Simulation summary

formula & method & d_Mo–N of the adsorbed species [Å] \\
\hline
Mo(NH2)Cp adsorbed on Mo/N-terminated β-Mo2N(001) & rev-vdW-DF2 & 2.09 \\